Cl_O in low-density a-InGaZnO4 (4.75 g/cm³), site: O, original first shell: 3 Zn at 1.95/2.00/2.05 Å + 1 In at 2.06 Å by HSE06 (relaxed in HSE06) (remark: a learned potential made the glass; not checked against measurements; one site in one model; one of its charges may have a lower form; includes a lasting rearrangement of the glass) => transition level below conduction band (+1/-1) -0.21 eV
substitutional N_O near the interface of SiO2 on a Si3N4 substrate, 0.3 Å into the amorphous SiO2 from interface 2, at a site bonded to 2 Si, Fermi level at the VBM of amorphous Si3N4, against N2 molecules and O2 molecules by r²SCAN (remark: one site in one model; not checked against measurements) => formation energy (charge +1) 7.22 eV, formation energy (charge 0) 5.23 eV, formation energy (charge -1) 5.12 eV
TiN(100) surface with one Ti atom 4.2 Å below it replaced by Ta by RPBE on rescaled rev-vdW-DF2 geometries (remark: the same calculation in rev-vdW-DF2 missed its lab check on pure metals; run without spin, though it may be magnetic) => substitution energy (Ta taken from solid Ta, Ti returned to solid Ti) 1.50 eV
monoclinic zirconium(IV) oxide (P2_1/c), vanadium at the zirconium position, total spin moment of 1 μB in the 0 charge state and 2 μB in the -1 charge state by HISS (remark: this method missed its lab check) => transition level above valence band (0/-1) 2.63 eV, transition level below conduction band (0/-1) 3.51 eV
F/Si(100) at a coverage of 13.5 atoms/nm² (starting from the clean p(2×2) buckled-dimer surface), one impact of a neutral 25 eV Ar atom, incident along the normal, aimed at a point 0.1 Å from the highest atom, which is F, on a line that passes 0.10 Å from F 1.0 Å above the top and 1.01 Å from Si 0.2 Å below the top, slab at 0 K, depths below the host's highest atom, negative above it by r²SCAN molecular dynamics (remark: one trajectory, not a mean) => kinetic energy of the slab (at 509.2 fs) 2.62 eV
In-Ga-O in the amorphous phase (In:Ga at. ratio 2:1), O atom (bonded to 3 In and 1 Ga; 3.97 Å from the defect) at an O vacancy holding two H (charge 0; as two H on metals; the missing O was bonded to 2 In and 1 Ga; nearest metals Ga at 1.9 Å, In at 2.0 Å, In at 2.1 Å, In at 3.4 Å and In at 3.8 Å) by LAK on r²SCAN geometries (remark: such values missed their lab check; a learned potential made the glass; the structure isn't a minimum in HSE06; includes a lasting rearrangement of the glass) => quadrupole coupling C_Q of ¹⁷O -2.38 MHz
single Mn atom adsorbed at the B step edge (triangular microfacet) of Pd(111) by transition-state theory on PBEsol (remark: the same calculation in r2SCAN+rVV10 missed its lab check on barriers; the prefactor is assumed, and may be tenfold off) => rate per path of descending the step by exchange (25 °C) 3e+08 s⁻¹, rate per path of descending the step by exchange (100 °C) 1.8e+09 s⁻¹, rate per path of descending the step by exchange (250 °C) 1.4e+10 s⁻¹, rate per path of descending the step by exchange (400 °C) 4.4e+10 s⁻¹
GaN(0001) with 3.8 × 10¹⁴ HF/cm² adsorbed on an initial termination of 75% Ga–NH2 and 25% Ga–NH3, 1.05 nm² slab cell by r²SCAN+rVV10 (remark: the polar slab has an unscreened field) => mean Bader charge before the modification (lifted surface N bonded to 1 H of the added atoms) -1.31 e, mean Bader charge after the modification (lifted surface N bonded to 1 H of the added atoms) -1.11 e
hafnium zirconate (Pc), scandium–titanium complex (Sc_Hf–Ti_Hf), polar orthorhombic phase, Hf and Zr in alternate (001) planes, charge 0, spin 1/2, about C1 symmetry, nucleus: O with 1 Ti at 1.86 Å, 1 Zr at 2.26 Å and 1 Hf at 2.41 Å, 2.4 Å from the atom with the most spin by HSE06 (remark: a lower, rearranged state exists) => principal ¹⁷O hyperfine value (smallest in size) 0.72 MHz, principal ¹⁷O hyperfine value (middle in size) 1.50 MHz, principal ¹⁷O hyperfine value (largest in size) -80.2 MHz, core-polarization part of the isotropic ¹⁷O hyperfine coupling 23.8 MHz
diffusion of the pair of substitutional S and a vacancy on Ir sites along the Σ5 (310)[001] symmetric tilt grain boundary in CsCl-type IrAl by r²SCAN (remark: not checked against measurements; a lower path may exist) => migration barrier (along [001]) 2.57 eV
In-Zn-O in the amorphous phase (In:Zn at. ratio 1:1), In atom (bonded to 5 O at 2.10 to 2.27 Å), sample 7, generated by quenching, no defect introduced by r²SCAN with semicore states (remark: such values missed their lab check, which had only other elements; a learned potential made the glass) => quadrupole coupling C_Q of ¹¹⁵In -222 MHz
gas-phase reaction AuMe3(CNMe) → AuMe3 + CNMe, CNMe: methyl isocyanide by a collision-limit estimate on PBE0-D3(BJ) (remark: not checked against measurements) => log10 of an upper bound on the high-pressure rate constant in s⁻¹ (200 °C) 2.2, log10 of an upper bound on the high-pressure rate constant in s⁻¹ (300 °C) 5.0, log10 of an upper bound on the high-pressure rate constant in s⁻¹ (400 °C) 6.9
the gas-phase abstraction Ta(CH3)3Cl2 + CH3 → Ta(CH2)(CH3)2Cl2 + CH4 by r²SCAN-D4//ωB97X-D3(BJ) (remark: the same calculation in ωB97M-V missed its lab check on activation energies) => activation enthalpy at 298 K (from separated reactants, doublet path) 24.1 kJ/mol
Al3Os2 (I4/mmm), free-standing (101) nanofilm (thickness 0.67 nm), 11 atomic planes, both surfaces truncated at the Al plane 0.59 Å above the next Al plane, current in the [1-1-1] direction at 300 K by PBEsol on rescaled r²SCAN geometries (remark: not checked against measurements) => ballistic conductance per width (Fermi level shifted by -0.2 eV) 3.63 G₀/nm, ballistic conductance per width (Fermi level shifted by -0.1 eV) 4.10 G₀/nm, ballistic conductance per width (Fermi level shifted by +0.1 eV) 3.43 G₀/nm, ballistic conductance per width (Fermi level shifted by +0.2 eV) 3.00 G₀/nm
amorphous In-Ga-Zn-O (In:Ga:Zn = 1:2:1), Zn atom (bonded to 4 O; to 5 O without the defect; 3.24 Å from the defect) at an O vacancy (charge 0; the missing O was bonded to 1 In and 2 Ga; nearest metals Ga at 1.5 Å, Ga at 1.8 Å, In at 2.9 Å, In at 2.9 Å and Zn at 3.2 Å) by HSE06 on r²SCAN geometries (remark: such values missed their lab check; a learned potential made the glass) => quadrupole coupling C_Q of ⁶⁷Zn 17.3 MHz
tantalum(III) nitride (P-62m), interstitial ruthenium (Ru_i) diffusion by r²SCAN (remark: not checked against measurements) => migration barrier (along [001]) 2.49 eV, migration barrier (in all three dimensions) 2.92 eV
S diffusion along the coincidence interface of Cu(111) with Al-terminated wurtzite AlN(0001), near-coincidence 13:9 cell, rotated through 13.9°, AlN layer under -2.2% and -2.2% in-plane strain by RPBE (remark: the same calculation in r2SCAN missed its lab check; an idealized interface) => energy of the substitutional S above the most stable state of S there 0.00 eV, energy of the pair of substitutional S and a vacancy on Cu sites above the most stable state of S there 0.64 eV, energy of the S interstitial or interstitialcy above the most stable state of S there 1.11 eV
the aqueous oxidation of the Si-Ge bond of Si(GeH3)(SiH3)(OH)-GeH3 (a cluster model of SiGe) by H2O2, 3 further explicit waters, etchant at 1 mol/L, multistep oxidation by ωB97M-V/C-PCM//B3LYP-D4 (remark: this method missed its lab check; the change with temperature is unreliable; ωB97M-V's barriers for Ge and SiGe are far above those from measured etch rates) => log10 of the Eyring rate per bond in s⁻¹ (80 °C, 1 mol/L of etchant) -3.3
TaC (Fm-3m), He migration by the interstitial mechanism by RPBE + harmonic transition-state theory on rescaled r²SCAN geometries and vibrations (remark: not checked against measurements; the barrier differs much at the rougher settings that chose the path; most of the impurity would be trapped at vacancies, so a measured diffusivity would be lower) => log10 of the diffusivity in m²/s (100 °C) -14.9, log10 of the diffusivity in m²/s (400 °C) -11.0, log10 of the diffusivity in m²/s (800 °C) -9.1, activation energy of diffusion (Arrhenius slope at 400 °C) 0.65 eV, log10 of the diffusion prefactor D0 in m²/s (400 °C) -6.1
HCHO* → HCO* + H* step on an Ru(0001) slab with 3.1 Me-amd per nm² already adsorbed, 1.59 nm² cell, Me-amd: N,N'-dimethylacetamidinate by harmonic transition-state theory on optB88-vdW//rev-vdW-DF2 (remark: the same calculation in rev-vdW-DF2 missed its lab check on clean surfaces' barriers) => log10 of the forward rate constant in s⁻¹ (200 °C) 12.8, log10 of the forward rate constant in s⁻¹ (300 °C) 12.9, log10 of the forward rate constant in s⁻¹ (400 °C) 12.9
lone Ir ad-atom on Mg(0001) by r²SCAN+rVV10 (remark: this method missed its lab check on metal adatoms; the adatom is metastable, as it's lower once it enters or rearranges the surface) => adsorption energy from the free atom (negative if bound) -5.227 eV
clean Mo(110), band of the symmetric Mo-C stretch of C bonded to three Mo, O and Ru (mixed with the antisymmetric Ru-C stretch of C bonded to three Mo, O and Ru; the lower in wavenumber of 2 such; one mode per cell) at the reacting site after the step Ru(dmbd)(CO)3 → Ru(dmbd)(CO)2* + CO* (dmbd = 2,3-dimethylbutadiene), 1.1 nm² per periodic cell by rev-vdW-DF2 (remark: the product may have lower forms) => mean length of the stretching bonds 2.215 Å
Sc(CH3NCH2) adsorbed on the (010) surface of ScSi with mixed Sc/Si termination (lattice parameters c < a < b) by rev-vdW-DF2 (remark: this method missed its lab check) => formation energy (against Sc(s), CH4(g), NH3(g) and H2(g)) 1.16 eV
Ta3N5 in non-crystalline form, reaction Ta-N + HCl → Ta-Cl + H-N of one molecule with one Ta-N bond, single 2 Å bond picked for low TS energy, attacked Ta 5-fold coordinated by N, leaving N 3-fold coordinated by Ta with its other bonds at 113° and 137° to this one by rev-vdW-DF2 on r²SCAN+rVV10 geometries (remark: the same calculation in r2SCAN+rVV10 missed its lab check on reaction energies; a learned potential made the glass; other bonds change too; the search is unsure in glasses with a metal; the molecule splits at another bond first; the attacked bond doesn't fully break) => reaction energy (from the free gas and the empty glass, negative if favourable) -0.06 eV
Pt(111): AlH2(acac)* -> AlH2* + acac*, acac: acetylacetonate by harmonic transition-state theory on RPBE//rev-vdW-DF2 (remark: a bond is so stretched that an adsorbate may be little more than its pieces; the path may rise further; only an estimate, as no saddle converged; further bonds break past the saddle) => log10 of the backward rate constant in s⁻¹ (300 °C, per site at unit coverages) 5.2
gallium vacancy near the interface of Al2O3 with the As-terminated (001) surface of In0.5Ga0.5As, 8.4 Å deep in In0.5Ga0.5As at the lower interface 2, As-terminated In0.5Ga0.5As(001)/Al2O3, 4 As neighbours by TASK (remark: one site in one model; the defect moves or rebonds away from this site; not converged with the cell's size; the same calculation in HSE06 missed its lab check) => transition level above valence band of In0.5Ga0.5As (+1/-3) 0.45 eV
N2O adsorbed on the Ir(111) surface precovered with 9.7 × 10^14 O atoms/cm², slab cell with a surface area of 1.03 nm² by rev-vdW-DF2 (remark: the search may have missed a lower arrangement of the layer) => net Bader charge on the adsorbate -0.01 e, work function change on adsorption -0.06 eV, highest harmonic wavenumber of the adsorbate 2257 cm-1
reaction 3/2 [Al(N(CH3)2)3]2(g) + Ni(CH2CHCH2)Cp(g) → NiAl(s) + Al(N(CH3)2)2Cp(g) + Al(CH2CHCH2)(N(CH3)2)2(g) + 5 CH3NCH2(g) + 5/2 H2(g) by ωB97M(2) with measured sublimation enthalpies and rev-vdW-DF2's formation energy of the solid (remark: the same calculation in ωB97M-V missed its lab check) => reaction enthalpy at 298 K 9.54 eV
ligand substitution in aqueous medium ([Sn(SO4)(OH)2(H2O)3] + H⁺ + HSO4⁻ ⇄ [Sn(HSO4)(SO4)(OH)(H2O)3] + H2O), ligand, in any protonation state: sulfate by ωB97M-V/SMD//B3LYP-D4 with 12 explicit outer waters (remark: not checked against measurements, and ωB97M-V/SMD's mean absolute error on binding constants is 2.5 log units) => log10 of the equilibrium constant at 25 °C -2.9, standard Gibbs energy of reaction at 25 °C 16.8 kJ/mol
amorphous In-Ga-Zn-O (In:Ga:Zn = 1:3:2), O atom (bonded to 2 Ga and 1 Zn; 3.64 Å from the defect) at interstitial H (charge -1; as a hydroxyl; nearest metals Ga at 2.4 Å, Ga at 2.7 Å, Ga at 2.7 Å, In at 2.7 Å and In at 2.8 Å) by LAK on r²SCAN geometries (remark: such values missed their lab check; a learned potential made the glass; metals trap two of the electrons, and in HSE06 such forms are almost never as stable as charge +1) => quadrupole coupling C_Q of ¹⁷O 4.30 MHz
BiSbTe3 (P2/m), chromium interstitial defect (Cr_i), ordered phase of the alloy by HSE06 (remark: a lower state may be missing; a charge may not be stable; a further charge may be stable; this method missed its lab check) => highest stable charge 3 e
4H-carborundum, boron–magnesium complex (B_Si–Mg_Si), kk configuration on Si sites, total magnetic moment 3 μ_B for q = 0 and 2 μ_B for q = -1, metastable configuration for q = -1 by r²SCAN (remark: the spin is unsure; from an extrapolated curve; such barriers missed their lab check, and real ones can be far lower) => classical capture barrier from the configuration-coordinate curves (hole capture at charge -1) 0.07 eV